Computed values

r2SCAN meta-GGA run on GaAl2Sb3 (I-4m2) finished: hydrogenic donor binding energy = 9.9 meV, donor Bohr radius = 56.2 angstrom, total (electronic + ionic) dielectric constant ε_0 for screening of a point charge = 13.0
r2SCAN+rVV10 run on Zn2SbI (I-42d) finished: hydrogenic donor binding energy = 12.0 meV, donor Bohr radius = 47.7 angstrom, total (electronic + ionic) dielectric constant ε_0 for screening of a point charge = 12.5